Relaxed structures from a DFT study of H2Se adsorbed on bare monoclinic ZrO2(-111)

They can include metastable forms and reference structures, such as a clean host or a free molecule. Learned potentials proposed many of the starting structures, and made any amorphous part.

A slab (H2O72SeZr36), relaxed in r2SCAN+rVV10 with the first 36 atoms held:
111
Lattice="11.9703 0 0 -4.9808 11.1149 0 0 0 26" pbc="T T F"
O 8.003 3.232 5
O 2.352 6.937 5
O -3.298 10.642 5
O 10.682 0.442 5.446
O 5.032 4.147 5.446
O -0.619 7.852 5.446
O 4.436 0.532 5.537
O -1.214 4.237 5.537
O 5.106 7.942 5.537
O 8.232 0.659 5.926
Zr 9.528 2.347 5.899
O 2.582 4.364 5.926
Zr 3.877 6.052 5.899
O -3.069 8.069 5.926
Zr -1.773 9.757 5.899
O 1.8 2.027 6.142
O 8.12 5.732 6.142
O 2.47 9.437 6.142
Zr 3.832 2.599 6.155
Zr -1.819 6.304 6.155
Zr 4.501 10.009 6.155
Zr 6.307 0.128 6.431
Zr 0.589 0.353 6.428
Zr 0.657 3.833 6.431
Zr 6.909 4.058 6.428
Zr 6.976 7.538 6.431
Zr 1.258 7.763 6.428
O 5.876 2.143 6.948
O 0.226 5.848 6.948
O 6.546 9.553 6.948
O -0.562 2.257 7.149
O 5.758 5.962 7.149
O 0.108 9.667 7.149
O 8.593 3.098 7.498
O 2.943 6.803 7.498
O -2.708 10.508 7.498
O 3.773 2.948 8.136
O -1.883 6.658 8.139
O 4.449 10.377 8.134
O 6.693 0.219 8.514
O 1.043 3.914 8.511
O 7.368 7.623 8.514
O 0.242 0.306 8.738
O 6.562 4.008 8.731
O 0.912 7.721 8.744
Zr 5.54 2.063 9.049
Zr -0.111 5.781 9.038
Zr 6.226 9.476 9.056
O 4.251 0.468 9.222
O -1.399 4.172 9.205
O 4.924 7.883 9.185
Zr -0.286 2.292 9.289
Zr 6.046 6 9.285
Zr 0.392 9.714 9.33
Zr 8.611 3.61 9.507
Zr 2.968 7.328 9.516
Zr -2.686 10.976 9.509
O 9.745 1.723 9.617
O 4.092 5.432 9.595
O -1.562 9.124 9.588
Zr 2.81 3.856 9.736
Zr 8.447 0.121 9.752
Zr -2.866 7.549 9.786
O 1.789 1.875 10.073
O 8.094 5.591 10.077
O 2.453 9.312 10.075
O 7.297 1.983 10.303
O 1.65 5.693 10.286
O -3.997 9.398 10.309
O 4.573 2.958 10.653
O -1.094 6.634 10.653
O 5.209 10.325 10.653
O -0.219 2.821 11.329
O 6.06 6.526 11.303
O 0.415 10.195 11.354
O 8.933 3.63 11.645
O 3.268 7.343 11.645
O -2.375 11.066 11.669
O 2.461 3.753 11.827
O 8.132 0.065 11.869
O -3.222 7.46 11.879
Zr 1.537 1.776 12.233
Zr 7.671 2.054 12.384
Zr 7.743 5.577 12.379
Zr 2.052 5.758 12.369
Zr 2.084 9.251 12.391
O 0.19 0.235 12.491
Zr -3.562 9.501 12.501
Zr 4.532 3.33 12.63
O 6.561 3.881 12.62
Zr -1.103 6.965 12.623
Zr 5.195 10.709 12.621
O 0.934 7.528 12.698
Zr -1.27 3.57 12.839
O 5.773 1.546 12.937
O 0.14 5.149 12.888
Zr 5.131 7.29 12.897
O 6.448 8.979 12.883
O -1.542 8.923 13.032
Zr -0.541 10.944 13.045
O 9.581 1.704 13.291
O 3.317 1.82 13.3
O -2.337 5.413 13.345
O 3.919 5.363 13.256
O 3.992 9.159 13.345
O 6.652 6.387 13.804
O 1.048 10.079 13.848
O 0.361 2.613 13.909
H 0.224 1.943 14.589
Se -2.775 10.728 15.02
H -2.526 9.373 15.525
